At the vdW-DF-cx level, the (010) surface of Mg2Be4P3N (#8) (7.0 Å thin film) shows an electron affinity (EA) of 3.34 eV.
According to LAK, the (11-20) surface of ordered Sn0.25Si0.75 (#156) (H-terminated 4.0 Å slab) has an electron affinity (EA) of 2.44 eV.
At the HSE06 level, a sheet of WS3 (P4/ncc) (1 layer) shows an electron affinity (EA) of 4.51 eV.
According to r2SCAN, a slab cut parallel to the (110) plane of gallium antimonide (GaSb) (≈9-Å-thick layer) has an electron affinity (EA) of 4.04 eV.
At the HSE06@PBE level, an atomically thin sheet of ordered GeSe0.75Te0.25 (#36) (2-layer slab) shows an electron affinity (EA) of 3.48 eV.
According to PBEsol, the (11-20) surface of ordered GaP0.5As0.5 (#156) (5.9 Å thin film) has an electron affinity (EA) of 4.61 eV.
According to LDA, the (11-20) surface of In5NAs4 (#160) (6.3 Å thin film) has an electron affinity (EA) of 4.61 eV.
At the PBEsol level, the (100) surface of ZrSiS (#129) (7.0 Å thin film) shows an electron affinity (EA) of 4.76 eV.
According to LDA, a slab cut parallel to the (101) plane of titanium oxide (TiO2) (approximately 10 Å thick, with Se on the outermost O sites) has an electron affinity (EA) of 5.64 eV.
At the PBEsol level, the (001) surface of B1 LiCl (12.7 Å thin film) shows an electron affinity (EA) of 1.14 eV.
At the r2SCAN level, the (100) surface of tungsten hafnium oxide (WHfO4) (#31) (9.1 Å thin film) shows an electron affinity (EA) of 2.74 eV.
According to PBE0@PBE, the (001) surface of baddeleyite (ZrO2) (10.4 Å thin film) has an electron affinity (EA) of 2.43 eV. Measurements on ZrO2 (phase not stated) find an electron affinity of 2.4 eV.
According to PBEsol+D3, the (110) surface of cesium sodium indium chloride (Cs2NaInCl6) (#225) (14.8 Å thin film) has an electron affinity (EA) of 3.97 eV.
At the PBE level, the (010) surface of OsSbSe (#14) (12.6 Å thin film) shows an electron affinity (EA) of 4.50 eV.
At the MS2 level, an atomically thin sheet of zirconium tin sulfide (ZrSnS4) shows an electron affinity (EA) of 6.24 eV.
According to PBEsol, the (11-20) surface of InGaNSb (#156) (3.9 Å thin film) has an electron affinity (EA) of 3.59 eV.
According to PBE, the (110) surface of indium telluride (InTe) (#12) (16.6 Å thin film) has an electron affinity (EA) of 4.98 eV.
According to PBEsol, the (001) surface of keatite (SiO2) (9.1 Å thin film) has an electron affinity (EA) of 4.70 eV. Measurements on SiO2 (amorphous) find an electron affinity of 0.9 eV (298 K).
At the HSE06 level, an atomically thin sheet of ordered MoSe0.75S0.25Te (remark: doubtful) shows an electron affinity (EA) of 4.14 eV.
At the HSEsol level, an atomically thin sheet of ordered W0.5Mo0.5S1.5Se0.5 (#6) (2-layer slab) (remark: doubtful) shows an electron affinity (EA) of 4.51 eV.
According to LDA, the (11-20) surface of ordered Ga0.2Al0.8Sb (#160) (6.6 Å thin film) has an electron affinity (EA) of 4.83 eV.
At the PBE+D4 level, the (110) surface of CsCl (Pm-3m) (16.8 Å film) shows an electron affinity (EA) of 0.90 eV.
According to PBE, the (010) surface of ordered In0.6Al0.2Ga0.2As (#8) (6.3 Å thin film) has an electron affinity (EA) of 4.62 eV.
At the PBE0@PBE level, the (001) surface of MgO (Fm-3m) (8.4 Å film) shows an electron affinity (EA) of 1.03 eV. In experiments on MgO (Fm-3m), the electron affinity is 1.2 eV.
At the HSE06@PBE level, the (010) surface of Ga2Al3NP4 (#8) (3.7 Å thin film) shows an electron affinity (EA) of 3.24 eV.
According to PBE, the (110) surface of BN (#216) (6.4 Å thin film) has an electron affinity (EA) of 4.33 eV. Measurements on BN (cubic, F-43m) find an electron affinity of -0.3 eV.
At the PBE level, the (100) surface of BaSrHf2O6 (I-42m) (5.9 Å film) shows an electron affinity (EA) of 1.54 eV.
According to PBEsol, the (11-20) surface of B2NP (#156) (5.8 Å thin film) has an electron affinity (EA) of 4.48 eV.
According to r2SCAN, the (110) surface of zinc-blende FeN (6.0 Å thin film) (remark: doubtful) has an electron affinity (EA) of 5.09 eV.
According to PBEsol, the (11-20) surface of ordered Si0.5Ge0.25Sn0.25 (#156) (H-terminated 6.1 Å slab) has an electron affinity (EA) of 3.29 eV.
At the LDA level, the (001) surface of Ruddlesden-Popper Ba2SnO4 (#139) (6.6 Å thin film) shows an electron affinity (EA) of 1.47 eV.
At the HSE06@PBE level, an atomically thin sheet of indium gallium selenide (In2GaSe3) (#8) (thickness 1 layer) (remark: doubtful) shows an electron affinity (EA) of 4.00 eV.